First-principles data

According to r²SCAN-D4//PBE0-D3(BJ), the gas-phase reaction VEt4 → VHEt3 + C2H4 (remark: not checked against measurements) has a reaction enthalpy ΔHr at T = 298 K of 141.6 kJ mol⁻¹.
At the r²SCAN+rVV10//PBE0-D3(BJ) level, the gas-phase reaction Zn(C2H5)Cl → Zn(C2H5) + Cl (remark: not checked against measurements) shows a reaction enthalpy ΔrH at T = 298 K of 450.4 kJ mol⁻¹.
According to r²SCAN+rVV10//rev-vdW-DF2, the decomposition of surface-bound CH2CHC(O)CHCHC to surface-bound CH2CHC(O)CHCC and hydrogen adatom on Rh(211) (remark: the same calculation in rev-vdW-DF2 missed its lab check; the slab's lower magnetic state isn't used) has an intrinsic activation energy of the surface step, from the adsorbed reactant of 0.83 eV.
At the DD-PBE0 on HSE06 geometries level, the (Mg_Si–H_i) defect complex in quartz (silica) [P3221] (charge 0, spin 1/2, about C1 symmetry, nucleus: O with 1 Si at 1.62 Å and 1 Mg at 1.87 Å, 2.61 Å from the atom with the most spin) shows a ¹⁷O hyperfine coupling (Axx + Ayy + Azz)/3 of -51.8 MHz, a uniaxial hyperfine constant b of the oxygen-17 nucleus (A∥ = a + 2b) of -74.8 MHz, a ¹⁷O quadrupole coupling constant of -7.59 MHz and a local spin population from Voronoi analysis of 0.465 electrons.
At the r²SCAN on HSE06 geometries level, the (Mg_Zn–F_i) defect complex in InGaZnO4 (IGZO) [P2/m] (Ga and Zn ordered in rows, charge 0, spin 1/2, about C1 symmetry, nucleus: Ga with 4 O at 1.81 to 1.86 Å, 1.81 Å from the atom with the most spin) (remark: a lower, rearranged state exists) shows a nuclear quadrupole coupling constant (NQCC) of gallium-69 of -11.6 MHz and a local spin population from Voronoi analysis of -0.008 electrons.
At the r²SCAN with semicore states level, an O atom (bonded to 1 Ga and 3 Zn at 1.97 to 2.05 Å) in amorphous 1:1:4 indium-gallium-zinc oxide (quenched sample no. 2, free of defects) (remark: such values missed their lab check; a learned potential made the glass) shows a nuclear quadrupole coupling constant C_Q of ¹⁷O of -2.14 MHz.
At the optB88-vdW//rev-vdW-DF2 level, the MoO2Br2 + SiI3 → MoO2Br + SiBrI3 reaction with all species adsorbed on the Si-terminated (112) surface of the tetragonal phase of MoSi2 (remark: this method puts whole depositions too far uphill; the surface itself rearranges) shows a ΔrE for separately adsorbed species of 0.58 eV.
According to harmonic transition-state theory on rev-vdW-DF2, the reaction CH2OH* → CH2* + OH* on Si/Ti-terminated C54-TiSi2(131) (axes a < b < c) (remark: this method missed its lab check on barriers) has a base-10 logarithm of the forward reaction rate constant in s⁻¹ at 200 °C of 9.1, a base-10 logarithm of the forward reaction rate constant in s⁻¹ at 300 °C of 9.8, a base-10 logarithm of the forward reaction rate constant in s⁻¹ at 400 °C of 10.3 and a base-10 logarithm of the per-site reverse rate constant in s⁻¹ at 300 °C and unit coverages of -6.2.